Computed values

According to DFT (r2SCAN), BaCa5Ag2 in Immm has a nearest neighbours (Ca–Ag) of 3.11 Å and a nearest neighbours (Ba–Ag) of 4.06 Å. According to DFT (r2SCAN), Cu1 Ga2 Pd8 in Immm has an interband ε2 (0.5 eV) of 89, an interband ε2 (0.75 eV) of 59, an interband ε2 (1 eV) of 42, an interband ε2 (1.25 eV) of 31, an interband ε2 (1.5 eV) of 27 and an interband ε2 (2 eV) of 19. At the r2SCAN shifted to the HSE06 gap level, Al2 As1 H3 O7 in C2/m shows a refractive index at long wavelengths of 1.59, an electronic permittivity of 2.52, a refractive index at 589 nm of 1.60, a birefringence at long wavelengths of 0.009, a birefringence at 589 nm of 0.009 and a Abbe number of 71. At the r2SCAN+U level, FeRu3O6 in Cmmm (remark: metallic, and in good metals electrons carry most of the heat) shows a bulk over shear modulus of 3.08, a longitudinal sound speed of 6.60 km/s, a transverse sound speed of 3.14 km/s, a mean sound speed of 3.53 km/s, a Debye temperature of 472 K and a minimum lattice thermal conductivity of 1.4 W/(m K). At the DFT (r2SCAN) level, Co3InN in Pm-3m shows an elastic constant (C11) of 365 GPa, an elastic constant (C12) of 140 GPa and an elastic constant (C44) of 101 GPa. At the r2SCAN+rVV10 shifted to the HSE06 gap level, C2H4LiN5O6 in C2/c shows a refractive index at long wavelengths of 1.75, an electronic permittivity of 3.06, a refractive index at 589 nm of 1.81, a birefringence at long wavelengths of 0.438, a birefringence at 589 nm of 0.507 and a Abbe number of 17. According to r2SCAN+rVV10, TlMnScSe3 in Cmcm has a distance to the next valence band of its spin of 0.08 eV. At the DFT (r2SCAN) level, BaPt2S4 in P21/m shows an electron density of states mass of 1.5 m_e, an effective density of conduction states at 300 K of 4.7e+19 per cm³, a distance to the next conduction band of 0.48 eV, a hole mass of 1.5 m_e, a hole density of states mass of 4.3 m_e and an effective density of valence states at 300 K of 2.2e+20 per cm³. According to DFT (r2SCAN), B2 Mg1 O6 Po1 in R-3 has a quadrupole coupling size (O) of 4.35 MHz and a highest NQR line (O) of 1.21 MHz. According to r2SCAN shifted to the HSE06 gap, Ba3 C3 Co1 N3 in P63/m has a calculated onset above band gap of 0.69 eV, an onset of direct absorption at 10 per μm of 2.06 eV, a direct absorption at 589 nm of 14 per μm and an efficiency of an ideal solar cell 0.5 μm thick by direct absorption of 14.2 %. According to r2SCAN+rVV10, Hg1 La1 Te3 Tl1 in Cmcm has an electrons per atom (filled shells, Hg 5d) of 9.9, a band centre from the valence band top (filled shells, Hg 5d) of -6.93 eV, an electrons per atom (filled shells, Te 5s) of 1.8, a band centre from the valence band top (filled shells, Te 5s) of -10.42 eV, an electrons per atom (filled shells, Te 5p) of 4.6 and a band centre from the valence band top (filled shells, Te 5p) of -1.67 eV. At the DFT (r2SCAN) level, In2 Sc1 Sn1 in P4/mmm shows a states at the Fermi level per eV per atom of its element (Sc 3d) of 0.67, a states at the Fermi level per eV per atom of its element (In 5s) of 0.087, a states at the Fermi level per eV per atom of its element (In 5p) of 0.27, a states at the Fermi level per eV per atom of its element (Sn 5s) of 0.091 and a states at the Fermi level per eV per atom of its element (Sn 5p) of 0.24. According to DFT (r2SCAN), Au9 In2 La1 in R-3m has a plasma frequency of 4.06 eV, a rms Fermi velocity of 5.58 ×10⁵ m/s, a resistivity times mean free path of 18.2 ×10⁻¹⁶ Ω m², a lowest plasma frequency of 3.93 eV, a highest plasma frequency of 4.31 eV and a resistivity times mean free path along best axis of 16.0 ×10⁻¹⁶ Ω m². At the DFT (r2SCAN) level, Nb1 Ni2 Sb1 in P63/mmc shows a reflectance (450 nm) of 53 %, a reflectance (550 nm) of 52 %, a reflectance (633 nm) of 54 % and a reflectance (650 nm) of 53 %. According to DFT (r2SCAN), Sc3Rh4Zn in R-3m has a formation energy of -0.97 eV per atom. According to r2SCAN+rVV10, Tl2ZrS3 in P21/m has an electron mass (along b) of 0.48 m_e, an electron mass (at 10° from [10−1]) of 2.5 m_e and an electron mass (at 25° from [101]) of 29 m_e.